compound & space group & functional & result \\
\hline
MgIn2TiO6 & R3 & hybrid DFT (HSE06) & min. optical phonon freq. at Γ (imag. as negative) 135.6 cm^-1 \\
Mn$_{2}$S$_{4}$Sn & Cmmm & OFR2 & maximum local spin moment 4.286 Bohr magnetons \\